- MgZr3C2 in P6_3/mmc: r2SCAN crystal density 5.18 g/cc, E_compound − E_competing phases 21 meV/atom, atomisation energy per atom 6.38 eV/atom, electronic density of states at the Fermi level N(E_F) 0.46 per eV per atom